Calculated properties

Interstitial H (H$_{i}$) in Tm$_2$TiO$_5$ (space group #62) was studied in the study of a defect in HSE06 (with r²SCAN's lattice and size correction) (remark: 4f levels left out), where its defect acceptor charge transition level (CTL) relative to E$_V$ from the HSE06 hybrid functional equals 3.84 eV, its HSE06 trap depth of the deepest defect level, relative to the nearest band edge equals 1.43 eV, its H$_i$ donor depth below the CBM, calculated with the HSE06 hybrid functional equals 1.43 eV and its HSE06 ΔE$_{form}$(H_i, q = +1) at the top of the valence band with the chemical potential taken from H$_2$ gas equals -2.20 eV. Within r2SCAN, Ag1 F5 Mn1 (space group C2/c) is found to have a bulk modulus B$_0$ of 32 GPa. MnHAsO$_4$·H$_2$O (space group #4) was studied in r²SCAN+U+rVV10, where its highest magnetic moment on any atom equals 4.25 μB, its saturation magnetization equals 0.00 T and its magnetic energy difference ΔE = E$_{other}$ − E$_{FM}$ (lowest-energy other order) equals -4 meV per magnetic atom. A (111)-oriented surface of Heusler Ni$_2$HfGa (no spin) was studied in r2SCAN, where its specific surface energy equals 2.09 J/m^2.